Simulation summary

In2Ga3BAs6 (space group Pmm2) | PET-MAD-S 1.6 (machine-learned potential) | average volume per atom 22.8 Å³/atom
GeCl3 (space group R-3, no. 148) | LDA | average volume per atom 26.9 Å³/atom
Hf5Si (space group R32, no. 155), in the Ti5Si lattice | r2SCAN | ⟨d_NN⟩ 2.735 Å | mean first-shell distance at the Hf site 2.811 Å
Mg2Hf2Pd (space group I4/mmm, no. 139) | r2SCAN | formation energy per atom -0.14 eV atom⁻¹